First-principles data

## Mo₃W (Fm-3m), under 5 GPa
HSE06 results
longitudinal sound velocity v_l (polycrystalline): 6.451 km s⁻¹
polycrystalline transverse sound velocity: 3.534 km s⁻¹
θ_D from the mean sound velocity: 472.9 K